{"compound": "Ba4SbAs3O14", "space_group": "C2/m", "method": "PBEsol", "remark": "doubtful", "⟨ε∞⟩": 4.989, "n_avg (long-wavelength limit, mean over directions)": 2.234}
{"compound": "MgTl2SiSe4", "space_group": "I-42m, #121", "system": "+1% (001) biaxial strain", "method": "PET-OMAD-S (machine-learned potential)", "ΔE vs. the undeformed cell [meV/atom]": 0.841, "average in-plane stress (tensile positive) [GPa]": 0.510}